DFT results

NbS4Sn (Cmmm, orthorhombic) / DFT (PBE) / calculated band gap 0.00 eV
CGe2Si (P-6m2, hexagonal), external pressure of 6 GPa / DFT-LDA / calculated band gap 0.00 eV
rock salt caesium chloride, uniaxially strained by +2% along [110] / GW (G0W0 from PBE) / calculated band gap 7.53 eV; vs experiment: unstrained CsCl (Pm-3m): band gap 8.1 eV
MgZnO2 (R-3m), -2.25% uniaxial strain along [0001] / DFT (r2SCAN) / calculated band gap 3.50 eV; vs experiment: Mg0.5Zn0.5O (alloy): band gap 4.5 eV (film, metastable solid solution)